DFT results

Bi substituting for Ge (next to 3 Ge and 1 Si) in SiGe (P21/m) (under -1.2% of biaxial strain in the (001) plane ({110} on the underlying cubic axes), 1 in 16) was studied in r2SCAN (remark: doubtful: it includes the strain energy of another functional's geometry), where its substitution energy E_sub equals 1.76 eV. Ge substituting for Si in Cu2HgSiSe4 (I-4) (1 in 4) was studied in PET-MAD-S 1.6 (machine-learned potential), where its substitution energy E_sub equals 0.44 eV. Within r²SCAN+D3(BJ), the point defect P_{Sn} in half-Heusler PdSnZr (site fraction 1/8) is found to have a substitution energy E_sub of 0.58 eV. The point defect Si_{C} in hafnium indium carbide MAX phase (site fraction 1/8) was studied in LDA, where its substitution energy E_sub equals 3.08 eV. Within PBEsol, the point defect As_{S} in Mg₄SSe₃ (Pm) (site fraction 1/4) is found to have a substitution energy E_sub of 3.32 eV. The point defect P_{O} in B1 magnesium monoxide (site fraction 1/16) was studied in r2SCAN (remark: doubtful: it includes the strain energy of another functional's geometry), where its substitution energy E_sub equals 10.35 eV. The point defect Te_{Se} in MoS₂Se₂Ta (P-6m2) (site fraction 1/8) was studied in LDA (remark: doubtful: it includes the strain energy of another functional's geometry), where its substitution energy E_sub equals 0.68 eV. The point defect Sb_{Ta} (site 1 of 2) in C₂SiTa (P3m1) (site fraction 1/8) was studied in RPBE (remark: doubtful: it includes the strain energy of another functional's geometry), where its substitution energy E_sub equals 3.62 eV. The point defect Pt_{Au} in AuMg₅ (R32) (site fraction 1/4) was studied in rVV10 (remark: doubtful: it includes the strain energy of another functional's geometry), where its substitution energy E_sub equals -0.63 eV. Within r2SCAN, the point defect N_{O} (site 1 of 5) in In₂O₅P (P-1) (site fraction 1/20) (remark: doubtful: it includes the strain energy of another functional's geometry) is found to have a substitution energy E_sub of 4.52 eV. The point defect Sn_{Si} in C₃GeSi₄ (P-43m) (site fraction 1/16) was studied in PBE, where its substitution energy E_sub equals 1.59 eV. The point defect Pb_{Si} in alpha-strontium disilicide (site fraction 1/16) was studied in LDA, where its substitution energy E_sub equals 0.93 eV. Within r2SCAN, the point defect Pb_{Ga} (next to 2 P and 2 Sb) in AlGa₂P₂Sb (Imm2) (in-plane biaxial strain of -2.25%, (001)-oriented ({001} in the tetragonal setting), 1 of 10 sites doped) (remark: doubtful: it includes the strain energy of another functional's geometry) is found to have a substitution energy E_sub of 2.15 eV. Cd substituting for Al in In2Ga2AlSb5 (R3m) (1 in 4) was studied in optB88-vdW (remark: doubtful: it includes the strain energy of another functional's geometry), where its substitution energy E_sub equals 0.80 eV. The point defect Cd_{Au} in AuPd (R-3m) (biaxial ε_∥ = +0.8% in (0001) ({111} in cubic indices), 1/16 substitution) was studied in PET-MAD-S 1.6 (machine-learned potential), where its substitution energy E_sub equals -1.08 eV. The point defect Pb_{Ga} in GaN₃ScY (P3m1) (site fraction 1/4) was studied in LDA (remark: doubtful: it includes the strain energy of another functional's geometry), where its substitution energy E_sub equals 2.90 eV. The point defect Mo_{W} in alpha-tungstic oxide (P4/nmm) (doped at 1 in 8, biaxially strained by -1% in the (001) plane) was studied in PET-OMAD-S (machine-learned potential), where its substitution energy E_sub equals 0.92 eV. Within PBE, the point defect As_{Sn} in Ge₇Sn (Pmm2) (site fraction 1/4) (remark: doubtful: it includes the strain energy of another functional's geometry) is found to have a substitution energy E_sub of 0.15 eV. Within MACE-MPA-0 (machine-learned potential), Zn substituting for Ni (site 2 of 2) in CoNi4Si10 (Immm) (1 in 8) is found to have a substitution energy E_sub of 3.12 eV. Within PBE, the point defect Pb_{Sb} in nickel diantimonide (NiSb₂) (Pnnm) (site fraction 1/16) is found to have a substitution energy E_sub of 0.40 eV. The point defect Ti_{Ta} in silver tantalate (AgTaO₃) (R-3c) (site fraction 1/8) was studied in SCAN (remark: doubtful: it includes the strain energy of another functional's geometry), where its substitution energy E_sub equals 1.45 eV. Within r²SCAN+rVV10, the point defect Cu_{Cd} in CdMgO₃Zn (Imm2) (site fraction 1/5) (remark: doubtful: it includes the strain energy of another functional's geometry) is found to have a substitution energy E_sub of 1.45 eV. Within vdW-DF-C09, the point defect Zn_{Sb} in AgCl₆CsRbSb (F-43m) (site fraction 1/4) (remark: doubtful) is found to have a substitution energy E_sub of -0.96 eV. Within PET-OMAD-S (machine-learned potential), the point defect Sb_{Te} in Ag₂Mg₃Te₄ (P-43m) (site fraction 1/16) is found to have a substitution energy E_sub of 1.59 eV.